Computed values

NbFeSb [F-43m] (+6.75% shear strain between [001] and [110]) was studied in MS2, where its strain energy equals 18.55 meV atom⁻¹ and its shear stress component equals 5.157 GPa.

Within PET-OMAD-S (machine-learned potential), rhombohedral AlCu [R-3m] (+1% strain applied along the [0001] axis) is found to have a strain energy of 1.268 meV atom⁻¹ and a uniaxial stress (tension positive) of 2.941 GPa.

Within GFN1-xTB (tight binding), hexagonal WS2 [P63/mmc] (+2% axial strain along [11-20] at fixed cross-section) is found to have a strain energy of 4.117 meV atom⁻¹ and a uniaxial stress (tension positive) of 3.764 GPa.

Within PBEsol+D3(BJ), tetragonal RbZn4As3 [P4/mmm] (-0.8% strain applied along the [110] axis) is found to have a strain energy of 0.238 meV atom⁻¹ and a uniaxial stress (tension positive) of -0.404 GPa.